Computed values

DFT-HSE06 run on orthorhombic nickel monosilicide in Pmmn, Mo on the Ni site (Mo_Ni), 1 in 16 finished: density of states within about 0.4 eV of the Fermi level = 0.173 states/eV per atom
r2SCAN+rVV10 run on VMo2TaS8 in Imm2, neutral S vacancy (site 3 of 4), 24-atom cell finished: density of states within about 0.4 eV of the Fermi level = 0.234 states/eV per atom, spin polarisation near the Fermi level = -33.27 %, net spin moment of the cell = 3.697 μB, largest spin moment on one atom = 1.228 μB
DFT-r2SCAN run on Ni3GeS4 in I-42m, Sb substituting for Ni (site 1 of 2), 1 in 12 finished: density of states within about 0.4 eV of the Fermi level = 0.690 states/eV per atom
SOGGA run on Zr4GaGe7 in C2 finished: density of states within about 0.4 eV of the Fermi level = 0.240 states/eV per atom
MS0 run on tetragonal Sc2PtPd in P4/mmm, Lu on the Sc site (Lu_Sc), 1 in 16 finished: density of states within about 0.4 eV of the Fermi level = 0.557 states/eV per atom
DFT-PBEsol run on trigonal Ni2In3 in P-3m1, Mn on the In site (Mn_In) (11-fold site), 1 in 18 (remark: doubtful: the average over energy may be far from the value at the Fermi level itself, and can even change the other way) finished: density of states within about 0.4 eV of the Fermi level = 0.382 states/eV per atom
DFT (LDA) run on trigonal Y3NiIn5 in P31m finished: density of states within about 0.4 eV of the Fermi level = 0.423 states/eV per atom
r2SCAN-L run on Ca2LaAg2Al7 in R-3m finished: density of states within about 0.4 eV of the Fermi level = 0.406 states/eV per atom
DFT-PBEsol run on Mg2AuAg in Fm-3m, Cd substituting for Mg, 1 in 16 finished: density of states within about 0.4 eV of the Fermi level = 0.272 states/eV per atom
DFT-PBEsol run on tetragonal Ti2TaSn in P4_2/mmc, Hf on the Ti site (Hf_Ti), 1 in 16 finished: density of states within about 0.4 eV of the Fermi level = 1.369 states/eV per atom
HISS run on CaMg4Rh in Pmma, neutral Mg-on-Rh antisite, 24-atom cell finished: density of states within about 0.4 eV of the Fermi level = 0.444 states/eV per atom
DFT-PBEsol run on cubic Hf6Zr2N in Fm-3m, W on the Hf site (W_Hf), 1 in 24 finished: density of states within about 0.4 eV of the Fermi level = 1.045 states/eV per atom
DFT-PBEsol run on Y2ScZn in P4mm, neutral C interstitial, 32-atom cell finished: density of states within about 0.4 eV of the Fermi level = 1.195 states/eV per atom
BEEF-vdW run on CuGaSn2O6 in R3, In substituting for Sn (site 2 of 2), 1 in 8 finished: density of states within about 0.4 eV of the Fermi level = 0.600 states/eV per atom
TM run on orthorhombic TaRuP in Pnma finished: density of states within about 0.4 eV of the Fermi level = 0.342 states/eV per atom
DFT-PBEsol run on monoclinic Mg6Ni2Ag in C2/m finished: density of states within about 0.4 eV of the Fermi level = 0.442 states/eV per atom